| Compound | System | Theory | Result |
|---|---|---|---|
| gaseous SbH2(OH) | - | PBE0-D3(BJ) | central-atom-to-ligand Sb-H distance 1.722 angstrom; central-atom-to-ligand Sb-O distance 1.970 angstrom; intrinsic atomic orbital (IAO) charge of the central Sb atom 0.73 e; QTAIM charge on the central Sb 1.33 e |
| gaseous SbHMe2 | name: hydridodimethylantimony | ωB97X-D3(BJ) | centre-to-ligand Sb–H distance 1.707 angstrom; centre-to-ligand Sb–C distance 2.147 angstrom; C-Sb-C bond angle 95 degrees; C–Sb–H interatomic angle 94 degrees |
| gaseous SbH2Me | - | PBE0-D3(BJ) | central-atom-to-ligand Sb-H distance 1.712 angstrom; central-atom-to-ligand Sb-C distance 2.161 angstrom; intrinsic atomic orbital (IAO) charge of the central Sb atom 0.42 e; QTAIM charge on the central Sb 1.00 e |
| gaseous SbH⁺ | doublet, cation of: antimony monohydride | ωB97X-D3(BJ) | Sb–H separation 1.702 angstrom |
| gaseous SbH2I | - | PBE0-D3(BJ) | central-atom-to-ligand Sb-H distance 1.711 angstrom; central-atom-to-ligand Sb-I distance 2.724 angstrom; intrinsic atomic orbital (IAO) charge of the central Sb atom 0.40 e; QTAIM charge on the central Sb 1.00 e |
| gaseous SbHMe⁻ | singlet, anion of: hydrido(methyl)antimony | ωB97X-D3(BJ) | centre-to-ligand Sb–H distance 1.726 angstrom; Sb–C separation 2.203 angstrom; C–Sb–H interatomic angle 93 degrees |
| gaseous SbH2(SH) | name: dihydrido(sulfanyl)antimony | ωB97X-D3(BJ) | centre-to-ligand Sb–H distance 1.701 angstrom; Sb–S separation 2.404 angstrom; H-Sb-H bond angle 91 degrees; H–Sb–S interatomic angle 95 degrees |
| gaseous SbH3 | - | PBE0-D3(BJ) | central-atom-to-ligand Sb-H distance 1.708 angstrom; intrinsic atomic orbital (IAO) charge of the central Sb atom 0.26 e; QTAIM charge on the central Sb 0.97 e |
| gaseous SbH2(SiMe3)⁺ | doublet, cation of: dihydrido(trimethylsilyl)antimony | ωB97X-D3(BJ) | centre-to-ligand Sb–H distance 1.680 angstrom; Sb–Si separation 2.638 angstrom; H-Sb-H bond angle 100 degrees; H–Sb–Si interatomic angle 115 degrees |
| gaseous SbH2F | name: fluorodihydridoantimony | ωB97X-D3(BJ) | centre-to-ligand Sb–H distance 1.707 angstrom; Sb–F separation 1.922 angstrom; F–Sb–H interatomic angle 94 degrees; H-Sb-H bond angle 91 degrees |
| gaseous SbH2(OMe)⁺ | doublet, cation of: dihydrido(methoxo)antimony | ωB97X-D3(BJ) | centre-to-ligand Sb–H distance 1.690 angstrom; Sb–O separation 1.891 angstrom; H-Sb-H bond angle 109 degrees; minimum bond angle θ(H–Sb–O) 100 degrees; largest hydrogen–antimony–oxygen bond angle 105 degrees |
| gaseous SbH2I⁺ | doublet, cation of: dihydridoiodoantimony | ωB97X-D3(BJ) | centre-to-ligand Sb–H distance 1.680 angstrom; Sb–I separation 2.568 angstrom; H-Sb-H bond angle 106 degrees; minimum bond angle θ(H–Sb–I) 107 degrees; largest hydrogen–antimony–iodine bond angle 108 degrees |
| gaseous SbHBr | name: bromohydridoantimony | ωB97X-D3(BJ) | Sb–H separation 1.706 angstrom; Sb–Br separation 2.478 angstrom; Br–Sb–H interatomic angle 93 degrees |
| gaseous SbH | - | PBE0-D3(BJ) | central-atom-to-ligand Sb-H distance 1.716 angstrom; intrinsic atomic orbital (IAO) charge of the central Sb atom 0.08 e; QTAIM charge on the central Sb 0.33 e |